Simulation summary

Crystal; Case; Functional; Remark; Result
SiH3CH3 on Si-terminated NiSi2(111) with a preadsorbed CH2CHCH2 density of 5.2 × 10¹⁴ cm⁻²; 1.15 nm² cell; rev-vdW-DF2; "the surface itself rearranges; the layer has a lower arrangement that the search missed; the search may have missed a lower arrangement of the layer"; "d(C–H) in the adsorbate 1.10 Å; d(C–Si) in the adsorbate 1.88 Å; d(Si–H) in the adsorbate 1.49 Å"
SiH3CH3 adsorbed on Ni/Si-terminated NiSi(111) precovered with 2.6 PF3 per nm²; 1.16 nm² cell; rev-vdW-DF2; -; "d(C–H) in the adsorbate 1.10 Å; d(C–Si) in the adsorbate 1.87 Å; r_max(Si–H), adsorbate-internal bonds 1.55 Å"